Calculated properties

1. RuPt4 in I4/m: r²SCAN electronic DOS in a window of about ±0.2 eV centered on the Fermi energy 1.286 states/eV per atom
2. Sc2ZrIn in P4/mmm, #123, -2% (001) biaxial strain: HSE06 electronic DOS in a window of about ±0.2 eV centered on the Fermi energy 0.666 states/eV per atom, average band velocity magnitude at EF 3.776 10⁵ m/s, direction-averaged in-plane stress σip (positive for tension) -1.510 GPa
3. CaScNi2Al4 in Amm2, #38, keeping the YScNi2Al4 lattice: MS2 electronic DOS in a window of about ±0.2 eV centered on the Fermi energy 0.494 states/eV per atom
4. CeSH in P6_3/mmc, #194, keeping the CeSeH lattice: WC electronic DOS in a window of about ±0.2 eV centered on the Fermi energy 2.151 states/eV per atom, spin polarization near EF 96.60 %, highest spin magnetic moment among all atomic sites 0.917 μ_B
5. Pb2Fe2OS2F2 in I4/mmm, #139, -1% (001) biaxial strain: r²SCAN (remark: doubtful: the run may have ended in a false, metastable or unconverged electronic or spin state) electronic DOS in a window of about ±0.2 eV centered on the Fermi energy 0.225 states/eV per atom, spin polarization near EF -99.63 %
6. Cu2SnTe3 in Imm2, #44, +1% (010) biaxial strain: r2SCAN+SOC electronic DOS in a window of about ±0.2 eV centered on the Fermi energy 0.099 states/eV per atom, E_strain 1.678 meV/atom, direction-averaged in-plane stress σip (positive for tension) 0.931 GPa
7. BaPdLiGa in R3m, #160, keeping the BaPdCuGa lattice: GGA-PBEsol electronic DOS in a window of about ±0.2 eV centered on the Fermi energy 0.750 states/eV per atom, average band velocity magnitude at EF 3.276 10⁵ m/s
8. BaSi2 in C2/m: GGA-PBEsol electronic DOS in a window of about ±0.2 eV centered on the Fermi energy 0.371 states/eV per atom, total-energy difference E − E_P-3m1 55.65 meV/atom
9. NbNiSn in F-43m, #216, P = 4.5 GPa: r²SCAN electronic DOS in a window of about ±0.2 eV centered on the Fermi energy 1.111 states/eV per atom, average band velocity magnitude at EF 2.468 10⁵ m/s
10. Zn2SeTe in R-3m, #166, keeping the Sn2SeTe lattice: r²SCAN electronic DOS in a window of about ±0.2 eV centered on the Fermi energy 0.960 states/eV per atom
11. B2 InLa: GGA-PBEsol electronic DOS in a window of about ±0.2 eV centered on the Fermi energy 0.585 states/eV per atom, average band velocity magnitude at EF 3.321 10⁵ m/s, Hill-averaged shear modulus GH 22.08 GPa, polycrystalline Young's modulus (Hill) 58.36 GPa, C11 65.75 GPa, C12 48.80 GPa
12. Ti2NbAl2 in Amm2, #38: AM05 electronic DOS in a window of about ±0.2 eV centered on the Fermi energy 0.884 states/eV per atom
13. LaAg3Al in Cm, #8: BEEF-vdW electronic DOS in a window of about ±0.2 eV centered on the Fermi energy 0.525 states/eV per atom
14. 1T-platinum ditelluride, uniaxial [11-20] strain of +1%: LDA electronic DOS in a window of about ±0.2 eV centered on the Fermi energy 0.425 states/eV per atom, average band velocity magnitude at EF 6.011 10⁵ m/s, E_strain 0.699 meV/atom, uniaxial stress (tension positive) 1.034 GPa
15. Zr2Ge in I4/mcm: HSE06 electronic DOS in a window of about ±0.2 eV centered on the Fermi energy 0.403 states/eV per atom, Hill-averaged shear modulus GH 97.48 GPa, polycrystalline Young's modulus (Hill) 234.0 GPa, C11 249.2 GPa, C12 70.66 GPa, C13 68.70 GPa
16. Ti2Pt2Ag2InAl in P-4m2, #115: r²SCAN electronic DOS in a window of about ±0.2 eV centered on the Fermi energy 0.448 states/eV per atom